DFT results

B2GP-PLYP-D3(BJ)//ωB97X-D3(BJ) run on gaseous PtI3, name: platinum triiodide (remark: not checked against measurements) finished: vertical ionisation energy (VIE) = 8.52 eV, electron affinity E(optimized neutral) − E(optimized anion) = 3.76 eV
r²SCAN-D4//ωB97X-D3(BJ) run on gaseous Si(SiH3)2, name: bis(silyl)silicon (remark: this method's mean absolute error is over its lab check's limit) finished: vertical ionisation energy (VIE) = 8.42 eV
PBE0-D3(BJ)//ωB97X-D3(BJ) run on gaseous C2HF3, name: trifluoroethylene finished: vertical ionisation energy (VIE) = 10.32 eV, adiabatic ionisation energy = 9.76 eV
r²SCAN-D4//ωB97X-D3(BJ) run on gaseous HfF2(OH)2, name: difluorodihydroxohafnium (remark: not checked against measurements) finished: vertical ionisation energy (VIE) = 11.44 eV, adiabatic ionisation energy = 11.05 eV
PBE0-D3(BJ)//ωB97X-D3(BJ) run on gaseous [TaF5]2, name: tantalum pentafluoride dimer (remark: not checked against measurements) finished: vertical ionisation energy (VIE) = 14.31 eV, adiabatic ionisation energy = 12.84 eV, electron affinity (vertical) = 1.50 eV, electron affinity E(optimized neutral) − E(optimized anion) = 1.92 eV, anion VDE = 3.11 eV
CCSD(T)//ωB97X-D3(BJ) run on gaseous PbI4, name: lead tetraiodide (remark: not checked against measurements) finished: vertical ionisation energy (VIE) = 9.52 eV, adiabatic ionisation energy = 9.05 eV, electron affinity E(optimized neutral) − E(optimized anion) = 3.60 eV
PBE0-D3(BJ)//ωB97X-D3(BJ) run on gaseous In(tBu)2, name: bis(tert-butyl)indium (remark: not checked against measurements) finished: vertical ionisation energy (VIE) = 6.19 eV, adiabatic ionisation energy = 5.46 eV, electron affinity (vertical) = 0.90 eV, electron affinity E(optimized neutral) − E(optimized anion) = 1.33 eV, anion VDE = 1.52 eV
ωB97M-V//ωB97X-D3(BJ) run on gaseous PHMe2, name: dimethylphosphine finished: vertical ionisation energy (VIE) = 9.01 eV